Simulation summary

At the GFN1-xTB (tight binding) level, PbNb8 (I4/mmm) (remark: without LO-TO splitting) shows a highest Γ-point phonon frequency of 250 cm^-1.

At the PBEsol level, AlScBr6 (Fm-3m) (remark: without LO-TO splitting) shows a highest Γ-point phonon frequency of 286 cm^-1.

At the EAM (force field) level, AlCu5Ni6 (Immm) (remark: without LO-TO splitting) shows a highest Γ-point phonon frequency of 324 cm^-1.

At the SevenNet-l3i5 (machine-learned potential) level, Ge4SSeTe2 (P4/mmm) (remark: without LO-TO splitting) shows a highest Γ-point phonon frequency of 182 cm^-1.

According to PET-OMat-S+D3(BJ) (machine-learned potential), Ba3As2N (P-62m) (remark: without LO-TO splitting) has a highest Γ-point phonon frequency of 764 cm^-1.

At the PBEsol level, Fr2PdH4 (I4/mmm) (remark: without LO-TO splitting) shows a highest Γ-point phonon frequency of 1861 cm^-1.

At the r2SCAN+D3(BJ) level, Pt3TaS3Se5 (P3m1) (remark: without LO-TO splitting) shows a highest Γ-point phonon frequency of 330 cm^-1.

At the PET-OMat-S (machine-learned potential) level, Ti2SiMoC4 (C2/m) (remark: without LO-TO splitting) shows a highest Γ-point phonon frequency of 712 cm^-1.

According to PBEsol, AuV (P4/mmm) (remark: not the ground state; doubtful; without LO-TO splitting) has a highest Γ-point phonon frequency of 233 cm^-1.

At the MACE-MPA-0 (machine-learned potential) level, MoCsTeO6 (P312) (remark: without LO-TO splitting) shows a highest Γ-point phonon frequency of 629 cm^-1.

At the PET-OMat-S (machine-learned potential) level, CuZr2Hf (P4/mmm) (remark: without LO-TO splitting) shows a highest Γ-point phonon frequency of 176 cm^-1.

At the vdW-DF2 level, SnAu2Sb (P-6m2) (remark: without LO-TO splitting) shows a highest Γ-point phonon frequency of 119 cm^-1.

At the PBEsol level, TiSnN2H2 (P4mm) (remark: without LO-TO splitting) shows a highest Γ-point phonon frequency of 900 cm^-1.

According to AM05, SrB6 (Pm-3m) (remark: without LO-TO splitting) has a highest Γ-point phonon frequency of 1250 cm^-1.

According to PET-OMat-S (machine-learned potential), AgCo4Ni3 (Cm) (remark: without LO-TO splitting) has a highest Γ-point phonon frequency of 293 cm^-1.

At the CHGNet 0.3.0 (machine-learned potential) level, Fe3UB2 (P6/mmm) (under biaxial strain of +1.5% in the (0001) plane) (remark: without LO-TO splitting) shows a highest Γ-point phonon frequency of 473 cm^-1.